Calculated properties

When the reaction Mg-O + HF → Mg-F + H-O of one molecule with one Mg-O bond in amorphous MgSiO3 (at one 3.05 Å bond picked as typical, with the attacked Mg bonded to 5 O, and the leaving O to 2 Si at angles of 77° and 149° to the bond, with the molecule beside it, before it reacts) is calculated with r2SCAN+rVV10 (remark: a learned potential made the glass; other bonds change too), the Mg–O distance for the scissile bond (attacked to departing atom) is 2.95 Å, the internuclear distance r between the attacked magnesium and the fluorine of the attacking molecule is 1.99 Å, the F–H distance (F from the molecule, H the transferred atom) is 1.03 Å and the distance between the leaving-group oxygen and the transferring hydrogen is 2.69 Å. When the reaction Mg-O + H2O → Mg-OH + H-O of one molecule with one Mg-O bond in MgAl2O4 in non-crystalline form (at one 2.08 Å bond picked as typical, with the attacked Mg bonded to 5 O, and the leaving O to 1 Al and 3 Mg at angles of 89°, 109° and 128° to the bond, with the molecule beside it, before it reacts) is calculated with r2SCAN+rVV10 (remark: a learned potential made the glass; other bonds change too), the Mg–O distance for the scissile bond (attacked to departing atom) is 2.11 Å, the internuclear distance r between the attacked magnesium and the oxygen of the attacking molecule is 3.46 Å, the O–H distance (O from the molecule, H the transferred atom) is 0.98 Å and the distance between the leaving-group oxygen and the transferring hydrogen is 1.76 Å. We ran r2SCAN+rVV10 on the reaction Mg-O + H2O → Mg-OH + H-O of one molecule with one Mg-O bond in CaMgSi2O6 in non-crystalline form (at one 1.91 Å bond picked as typical, with the attacked Mg bonded to 4 O, and the leaving O to 1 Si, 1 Mg and 1 Ca at angles of 98° and 142° to the bond, in the product) (remark: a learned potential made the glass; other bonds change too; the attacked bond doesn't fully break) and found that its Mg–O distance for the scissile bond (attacked to departing atom) is 2.15 Å, its internuclear distance r between the attacked magnesium and the oxygen of the attacking molecule is 1.96 Å, its O–H distance (O from the molecule, H the transferred atom) is 3.09 Å and its distance between the leaving-group oxygen and the transferring hydrogen is 1.00 Å.